Task: estimate the r2SCAN meta-GGA result for Ag1 Cu1 S6 Sc2 Sn2 (space group Cm, No. 8).
Answer: distance from copper to the closest atom in its first coordination shell 2.276 angstrom and maximum distance from Cu to its first-shell neighbors 2.373 angstrom

Q: What does r2SCAN+D3(BJ) give for copper chloride (CuCl3) (space group C2/m, No. 12)?
A: The distance from copper to the closest atom in its first coordination shell is 2.326 angstrom and the maximum distance from Cu to its first-shell neighbors is 2.332 angstrom.

Q: What does r2SCAN meta-GGA give for barium copper oxide (BaCu3O4) (space group Cmmm, No. 65) (+4.5% uniaxial strain along [001], other dimensions held) (remark: doubtful: two programs disagree under PBEsol)?
A: The distance from copper to the closest atom in its first coordination shell is 1.921 angstrom.